crystal	space group	system	method	remark	result
ilmenite-type TiSnO3	-	-	hybrid DFT (HSE06)	-	theoretical smallest direct band-gap energy Eg,dir 2.65 eV
K7SmIrTa7O24	P1	-	r2SCANh	4f levels left out	theoretical band gap with SOC 1.68 eV
TiTaO4	P2/m	-	r2SCAN+rVV10	-	cell volume per atom 12.5 Å³/atom
Hg3ZnF4	P21/c	-	r2SCAN+rVV10	-	shear modulus G 19 GPa; Young's modulus E 52 GPa
ScRh3Sn2	P6mm	-	DFT (r2SCAN)	-	net spin moment 0.00 μ_B/atom
AgNpO4	Cmmm	temperature: 1000	PET-OMat corrected by r2SCAN	-	difference between the highest and lowest linear thermal expansion coefficients along the crystallographic axes over 300–1000 K, from molecular dynamics with a DFT-corrected machine-learning potential 18.8 ×10⁻⁶ K⁻¹
Y8Rh3Pd21	Fm-3m	-	DFT (r2SCAN)	-	highest magnetic moment on any atom 0.71 μ_B; μ_0M_s 0.00 T; abs(P(EF)) 0.00 %; energy change from FM to the most stable non-FM ordering -5 meV per magnetic atom
Ni3CoO4	Cmmm	-	r2SCAN+U	-	ΔG_OH* 1.39 eV; O₂ evolution overvoltage 0.59 V; ΔG_O* − ΔG_OH* 1.82 eV; abs(ΔG_O* − ΔG_OH* − 1.6 eV) 0.22 eV